DFT results

[HSE03] In3PtAu2 (#123): calculated bandgap = 0.00 eV